DFT results

Calculations on Fe2RuI8 [C2/m] with HSE06 yield a calculated E_g of 1.42 eV.